Computed values

| crystal | symmetry | case | method | remark | result |
|---|---|---|---|---|---|
| orthorhombic ordered Cd₀.₅Zn₁.₅SO | Amm2, orthorhombic | - | PBEsol | - | harmonic average of the effective mass of holes over crystal directions 0.360 m_e; modulus of rigidity (Hill average) 24.14 GPa; Young's modulus E in the Hill approximation 66.22 GPa; maximum phonon frequency at Γ (simulation cell) 517.2 cm-1; mixing energy relative to CdZn₃O₄ and CdZn₃S₄ in the Amm2 structure 8.754 meV atom⁻¹ |
| ScSbSe2Te | R3m | sheet, 1 layer | PBE+D3(BJ) | - | harmonic average of the effective mass of holes over crystal directions 0.212 m_e |
| CdCl2 | R-3m | sheet, 2 layers | r2SCAN | doubtful | harmonic average of the effective mass of holes over crystal directions 1.120 m_e |
| PbCd5Se3S2Te | Cm | - | PBE | - | harmonic average of the effective mass of holes over crystal directions 0.694 m_e; mixing energy relative to PbCd₅Se₅Te and PbCd₅S₅Te in the Cm structure 3.266 meV atom⁻¹ |
| alpha-tin selenide | - | freestanding sheet, 3 layers | LDA | - | harmonic average of the effective mass of holes over crystal directions 0.207 m_e |
| Sn3S5Se | Cm | sheet, 1 layer | PBEsol+D3(BJ) | - | harmonic average of the effective mass of holes over crystal directions 0.435 m_e |
| monoclinic MgPb₄SnSe₄S₂ | P2/m, monoclinic | - | GLLB-SC | - | harmonic average of the effective mass of holes over crystal directions 0.114 m_e |
| orthorhombic ordered AlAs₀.₅Sb₀.₅ | Pmn2₁, orthorhombic | - | PW91 | doubtful | harmonic average of the effective mass of holes over crystal directions 0.345 m_e |
| Bi2Br3I3 | Cm | sheet, 1 layer | PBE | doubtful | harmonic average of the effective mass of holes over crystal directions 2.420 m_e |
| rhombohedral Cs₂PtCl₃I₃ | R3m, rhombohedral | - | PBEsol | - | harmonic average of the effective mass of holes over crystal directions 1.208 m_e |
| CaBiS2F | P4/nmm | sheet, 2 layers | PBE+D3(BJ) | - | harmonic average of the effective mass of holes over crystal directions 0.092 m_e |
| orthorhombic YSc₂InAlN₅ | Imm2, orthorhombic | - | r2SCAN | - | harmonic average of the effective mass of holes over crystal directions 0.460 m_e |
| tetragonal ordered Ba₀.₅Ca₀.₅WO₄ | I-4, tetragonal | - | PBE | - | harmonic average of the effective mass of holes over crystal directions 2.658 m_e; mixing energy relative to CaWO₄ and BaWO₄ in the I41/a structure 35.32 meV atom⁻¹ |
| cubic Cu₃AgBr₄ | P-43m, cubic | - | PW91 | - | harmonic average of the effective mass of holes over crystal directions 0.453 m_e |
| 1T-SnSSe | - | - | r2SCAN | - | harmonic average of the effective mass of holes over crystal directions 0.692 m_e |
| Al8AsPSb6 | Amm2 | - | PBEsol | doubtful | harmonic average of the effective mass of holes over crystal directions 0.337 m_e |
| monoclinic H₄MnO₂BrCl | Cm, monoclinic | - | revTPSS | not the ground state; doubtful | harmonic average of the effective mass of holes over crystal directions 1.859 m_e |
| trigonal ordered InSe₀.₅S₀.₅ | P-3m1, trigonal | freestanding sheet, 1 layer | PBE+D3(BJ) | - | harmonic average of the effective mass of holes over crystal directions 3.849 m_e |
| trigonal Sc₂Ge₂S₅ | P-3m1, trigonal | freestanding sheet, 1 layer | LDA | - | harmonic average of the effective mass of holes over crystal directions 1.391 m_e |
| Cs2PbGeCl6 | Fm-3m | - | PBEsol | - | harmonic average of the effective mass of holes over crystal directions 0.120 m_e; modulus of rigidity (Hill average) 12.26 GPa; Young's modulus E in the Hill approximation 32.07 GPa; maximum phonon frequency at Γ (simulation cell) 257.6 cm-1; Voigt-Reuss-Hill Poisson ratio ν_VRH 0.307; longitudinal sound speed in the polycrystalline material 3.332 km/s |
| cubic Ca₂HfGeO₆ | Fm-3m, cubic | - | PBEsol | doubtful | harmonic average of the effective mass of holes over crystal directions 1.142 m_e |
| Al3InO6 | Pc | - | PBEsol | doubtful | harmonic average of the effective mass of holes over crystal directions 2.451 m_e |
| trigonal Ca₂SbCl | P3m1, trigonal | - | PBEsol | doubtful | harmonic average of the effective mass of holes over crystal directions 0.786 m_e |
| trigonal ordered Sn₀.₄Si₀.₆C | P3m1, trigonal | - | r2SCAN | - | harmonic average of the effective mass of holes over crystal directions 0.514 m_e |